DFT results

Q: What does DFT-r2SCAN give for SnGe3 (tin germanide) (P-6m2) (+2% biaxial strain in the (0001) plane)?
A: The average volume per atom is 26.7 Å³ per atom.